First-principles data

crystal & symmetry & functional & remark & formation energy from the elements [eV atom⁻¹] \\
\hline
AgCr4NiTe8 & F-43m & DFT (LDA) & doubtful: it includes the strain energy of another functional's geometry & -0.04 \\
IrCu2Al3 & Cmmm & optB86b-vdW & - & -0.46 \\
TiAuZn & P63/mmc & DFT-PBEsol & - & -0.36 \\
K2CdTe2 & Ibam & DFT (r2SCAN) & - & -1.05 \\
Na2Pt3Te4 & Fmmm & PET-MAD-S 1.6 (machine-learned potential) & - & -0.53 \\
Zn5Se3STe & Cm & DFT-PBEsol & - & -0.63 \\
ZrRuNiIn & F-43m & BEEF-vdW & - & -0.35 \\
Ca3Al4Cd2 & P-62m & r2SCAN+rVV10 & - & -0.27 \\